FrBrCl (C2/m) / DFT-r2SCAN / volume 44 Å^3/atom
Ta2NbIr (Fm-3m) / DFT (LDA) / volume 16 Å^3/atom